First-principles data

formula, space group, system, functional, remark, E_surf [J/m2]
monoclinic NaHClBr, "Cm, #8", "(010) slab, t_film = 4.4 Å", PET-OMAD-S (machine-learned potential), -, 0.1
orthorhombic magnesium zinc selenide MgZnSe₂, "Pmn2₁, #31", "(100) slab, t_film = 6.1 Å", r2SCAN+D3(BJ), doubtful: it includes the strain energy of another functional's geometry, 0.6